First-principles data

crystal  system  method  remark  harmonic O-H stretching frequency [cm^-1]  O–H bond distance [angstrom]  Bader charge of H [e]
interstitial H in amorphous In-Ga-Zn oxide (In:Ga:Zn = 2:2:1)  charge -1, as a hydroxyl whose O is bonded to In at 2.17 Å, In at 2.26 Å, In at 2.46 Å, with the next O 1.82 Å from H  r²SCAN  a learned potential made the glass; this method's wavenumbers just missed their lab check  3269  0.988  0.60
interstitial H in a non-crystalline In-Ga-Zn mixed oxide (In:Ga:Zn = 3:2:1 by moles of metal)  q = -1, O–H group with O–In = 2.22, 2.23 Å and H···O = 2.11 Å to the next O  r²SCAN  a learned potential made the glass; this method's wavenumbers just missed their lab check  3679  0.969  0.58
interstitial H in non-crystalline In-Zn oxide of metal ratio In:Zn = 1:2  +1 charge, hydroxyl H on an O linked to Zn at 1.92, 2.02 Å and In at 2.34 Å, next O at 1.48 Å from H  r²SCAN  a learned potential made the glass; this method's wavenumbers just missed their lab check  2452  1.031  0.62
interstitial H in a non-crystalline In-Ga-Zn mixed oxide (In:Ga:Zn = 1:4:1 by moles of metal)  hydroxyl on Ga and Zn (O–metal distances 1.83 and 2.01 Å in that order), charge +1, closest O to H outside the hydroxyl at 1.56 Å  r²SCAN  a learned potential made the glass; this method's wavenumbers just missed their lab check  2839  1.008  0.63
interstitial H in non-crystalline In-Zn oxide of metal ratio In:Zn = 1:3  -1 charge, hydroxyl H on an O linked to Zn at 2.00, 2.02 Å and In at 2.16 Å, next O at 1.5 Å from H  r²SCAN  a learned potential made the glass; this method's wavenumbers just missed their lab check  2779  1.010  0.63
interstitial H in a non-crystalline In-Ga-Zn mixed oxide (In:Ga:Zn = 2:1:1 by moles of metal)  charge state q = -1, hydroxyl with r(O–In) = 2.24, 2.39, 2.44 Å and r(H···O) = 1.76 Å to the next O  r²SCAN  a learned potential made the glass; this method's wavenumbers just missed their lab check  3150  0.993  0.60
interstitial H in non-crystalline In-Zn oxide of metal ratio In:Zn = 1:5  +1 charge, hydroxyl H on an O linked to Zn at 2.01, 2.08 Å and In at 2.25 Å, next O at 1.79 Å from H  r²SCAN  a learned potential made the glass; this method's wavenumbers just missed their lab check  3219  0.991  0.62
interstitial H in a non-crystalline In-Ga-Zn mixed oxide (In:Ga:Zn = 1:1:4 by moles of metal)  hydroxyl on Zn and In (O–metal distances 2.07 and 2.22 Å in that order), charge +1, closest O to H outside the hydroxyl at 1.59 Å  r²SCAN  a learned potential made the glass; this method's wavenumbers just missed their lab check  3030  0.998  0.61